Within r²SCAN, ZnRuBaP in P4/nmm, #129 is found to have a formation energy from the elements of -0.7 eV per atom.